initially bare W(110), then modified (added Cl: 10.6 per nm²), recoil ejection of WCl from the surface, kick along the outward normal to the group WCl as a whole, which has 10 W-W bonds to the surface and whose W lies 2.38 Å below the highest atom, 0.85 nm² cell at 0 K, one trajectory after a recoil of 10.86 eV | r2SCAN molecular dynamics | normal translational energy of WCl at t = 181.91 fs 1.91 eV | normal translational energy of WCl at t = 217.63 fs 2.11 eV | normal translational energy of WCl at t = 257.82 fs 1.49 eV | normal translational energy of WCl at t = 311.41 fs 0.60 eV